Computed values

We ran r²SCAN on monoclinic Y$_4$Ta$_2$Si$_3$C$_3$ (C2/c, #15) and found that its field gradient Vzz (Ta) is 10.1 ×10²¹ V/m², its field gradient's asymmetry (Ta) is 0.21, its quadrupole coupling size (Ta) is 773 MHz and its highest NQR line (Ta) is 165 MHz.
We ran r²SCAN on monoclinic BaAg$_2$SiF$_8$ (P2/m, #10) and found that its field gradient Vzz (Ag) is 11.4 ×10²¹ V/m², its field gradient's asymmetry (Ag) is 0.22, its field gradient Vzz (Ba) is -16.9 ×10²¹ V/m², its field gradient's asymmetry (Ba) is 0.86, its quadrupole coupling size (Ba) is 96.6 MHz and its highest NQR line (Ba) is 53.9 MHz.
We ran r²SCAN on Y12Fe6Al (Im-3) and found that its field gradient Vzz (Y) is -5.88 ×10²¹ V/m², its field gradient's asymmetry (Y) is 0.02, its field gradient Vzz (Fe) is -5.36 ×10²¹ V/m², its field gradient's asymmetry (Fe) is 0.38 and its field gradient Vzz (Al) is 0.00 ×10²¹ V/m².
When rhombohedral Rb$_2$Mg(TeO$_3$)$_2$ (R$\bar{3}$m, #166) is calculated with r²SCAN, the field gradient Vzz (Rb) is -5.99 ×10²¹ V/m², the field gradient's asymmetry (Rb) is 0.00, the quadrupole coupling size (Rb) is 19.3 MHz, the highest NQR line (Rb) is 9.66 MHz, the field gradient Vzz (Mg) is -0.24 ×10²¹ V/m² and the field gradient's asymmetry (Mg) is 0.00.
When monoclinic C$_{12}$H$_{18}$O$_2$S (C2, #5) is calculated with r²SCAN+rVV10, the field gradient Vzz (S) is -19.7 ×10²¹ V/m², the field gradient's asymmetry (S) is 0.30, the quadrupole coupling size (S) is 33.1 MHz and the highest NQR line (S) is 16.8 MHz.
When Rh3Ir2Zn (P4/mmm) is calculated with r²SCAN, the field gradient Vzz (Zn) is -2.68 ×10²¹ V/m², the field gradient's asymmetry (Zn) is 0.00, the quadrupole coupling size (Zn) is 7.90 MHz and the highest NQR line (Zn) is 2.37 MHz.
When tetragonal CaYMgAl (P4mm, #99) is calculated with r²SCAN, the field gradient Vzz (Mg) is 0.66 ×10²¹ V/m², the field gradient's asymmetry (Mg) is 0.00, the quadrupole coupling size (Mg) is 3.20 MHz, the highest NQR line (Mg) is 0.960 MHz, the field gradient Vzz (Al) is -1.01 ×10²¹ V/m² and the field gradient's asymmetry (Al) is 0.00.
When tetragonal Cd$_2$SbAt (I$\bar{4}$2d, #122) is calculated with r²SCAN+rVV10, the field gradient Vzz (Cd) is -20.3 ×10²¹ V/m², the field gradient's asymmetry (Cd) is 0.33, the field gradient Vzz (Sb) is 0.51 ×10²¹ V/m², the field gradient's asymmetry (Sb) is 0.00, the quadrupole coupling size (Sb) is 6.66 MHz and the highest NQR line (Sb) is 2.00 MHz.
When hexagonal BiSc$_4$N$_2$S (P$\bar{6}$m2, #187) is calculated with r²SCAN, the field gradient Vzz (Bi) is -68.3 ×10²¹ V/m², the field gradient's asymmetry (Bi) is 0.00, the quadrupole coupling size (Bi) is 697 MHz, the highest NQR line (Bi) is 116 MHz, the field gradient Vzz (N) is 0.09 ×10²¹ V/m² and the field gradient's asymmetry (N) is 0.00.
When triclinic C$_{17}$H$_{13}$FN$_2$OS (P$\bar{1}$, #2) is calculated with r²SCAN+rVV10, the field gradient Vzz (O) is -14.6 ×10²¹ V/m², the field gradient's asymmetry (O) is 0.13, the quadrupole coupling size (O) is 9.02 MHz, the highest NQR line (O) is 2.70 MHz, the field gradient Vzz (S) is 19.8 ×10²¹ V/m² and the field gradient's asymmetry (S) is 0.78.
When orthorhombic ZnNiVO(PO$_4$)$_2$ (Pnma, #62) is calculated with r²SCAN+U, the field gradient Vzz (Zn) is 3.29 ×10²¹ V/m², the field gradient's asymmetry (Zn) is 0.01, the quadrupole coupling size (Zn) is 9.71 MHz, the highest NQR line (Zn) is 2.91 MHz, the field gradient Vzz (Ni) is -3.48 ×10²¹ V/m² and the field gradient's asymmetry (Ni) is 0.59.
When hexagonal LaRh$_3$B$_2$ (P6/mmm, #191) is calculated with r²SCAN, the field gradient Vzz (La) is 34.8 ×10²¹ V/m², the field gradient's asymmetry (La) is 0.00, the quadrupole coupling size (La) is 173 MHz, the highest NQR line (La) is 37.2 MHz, the field gradient Vzz (Rh) is -4.35 ×10²¹ V/m² and the field gradient's asymmetry (Rh) is 0.29.
When rhombohedral Sr$_4$HfO$_6$ (R$\bar{3}$c, #167) is calculated with r²SCAN, the field gradient Vzz (Hf) is -0.61 ×10²¹ V/m², the field gradient's asymmetry (Hf) is 0.00, the quadrupole coupling size (Hf) is 49.4 MHz, the highest NQR line (Hf) is 10.6 MHz, the field gradient Vzz (O) is 1.12 ×10²¹ V/m² and the field gradient's asymmetry (O) is 0.95.
We ran r²SCAN on tetragonal CaCu$_2$Si$_8$O$_{20}$ (P$\bar{4}$2$_1$c, #114) and found that its field gradient Vzz (Ca) is -0.95 ×10²¹ V/m², its field gradient's asymmetry (Ca) is 0.00, its quadrupole coupling size (Ca) is 0.942 MHz, its highest NQR line (Ca) is 0.202 MHz, its field gradient Vzz (Cu) is -14.6 ×10²¹ V/m² and its field gradient's asymmetry (Cu) is 0.15.
We ran r²SCAN on triclinic BaAg$_2$ZnF$_8$ (P$\bar{1}$, #2) and found that its field gradient Vzz (Ag) is -9.81 ×10²¹ V/m², its field gradient's asymmetry (Ag) is 0.42, its field gradient Vzz (Ba) is 13.5 ×10²¹ V/m², its field gradient's asymmetry (Ba) is 0.84, its quadrupole coupling size (Ba) is 77.3 MHz and its highest NQR line (Ba) is 42.9 MHz.
We ran r²SCAN+rVV10 on triclinic C$_{12}$H$_{28}$N$_6$NiS$_2$ (P$\bar{1}$, #2) and found that its field gradient Vzz (Ni) is 7.80 ×10²¹ V/m², its field gradient's asymmetry (Ni) is 0.51, its quadrupole coupling size (Ni) is 30.6 MHz, its highest NQR line (Ni) is 15.9 MHz, its field gradient Vzz (S) is 21.3 ×10²¹ V/m² and its field gradient's asymmetry (S) is 0.09.